Simulation summary

Task: estimate the a mean-field microkinetic model on optB88-vdW//rev-vdW-DF2 (worse than guessing on published processes) result for the Ir(EtCp)(COD)/O2/H2 thermal ALD process for Ir on Ir(111) (doses: 10 Pa for 2 s then 100 Pa for 10 s then 100 Pa for 10 s, with 5 s purges, cod: 1,5-cyclooctadiene) (remark: this model missed its lab check; the model has no sink for the precursor's carbon, so any that stays limits growth).
Answer: lowest temperature of the ALD window (scanned from 50 to 400 °C) 300 °C

Task: estimate the a mean-field microkinetic model on optB88-vdW//rev-vdW-DF2 (worse than guessing on published processes) result for ABC-type thermal ALD of Rh on Rh(111) (A = CpRh(CO)2, B = CH3CH2I, C = H2) (doses: 10 Pa for 2 s then 100 Pa for 10 s then 100 Pa for 10 s, with 5 s purges) (remark: this model missed its lab check; the model has no sink for the precursor's carbon, so any that stays limits growth).
Answer: lowest temperature of the ALD window (scanned from 50 to 400 °C) 325 °C

Task: estimate the a mean-field microkinetic model on rev-vdW-DF2 (worse than guessing on published processes) result for thermal ALD of RhSi on Si-terminated MnP-type RhSi(011) (axes b < a < c) from Rh(CH2CHCH2)(CO)2, then SiH4, then H2 (doses: 10 Pa for 2 s then 100 Pa for 10 s then 100 Pa for 10 s, with 5 s purges) (remark: this model missed its lab check; growth from the precursor alone may be false; the model has no sink for the precursor's carbon, so any that stays limits growth; the precursor may go on decomposing, so the real window may end far lower; the film may be impure; a dose's limit may be the assumed depth at some temperatures).
Answer: lowest temperature of the ALD window (scanned from 50 to 400 °C) 225 °C

Q: What does a mean-field microkinetic model on optB88-vdW//rev-vdW-DF2 (worse than guessing on published processes) give for the thermal ALD cycle RuOF4 / purge / CH3OH / purge for Ru on Ru(0001) (doses: 10 Pa for 2 s then 100 Pa for 10 s, with 5 s purges) (remark: this model missed its lab check; near this end, may be a numerical spike; near this end, the outcome rests on a by-product's vapour pressure, which is very unsure)?
A: The lowest temperature of the ALD window (scanned from 50 to 400 °C) is 175 °C.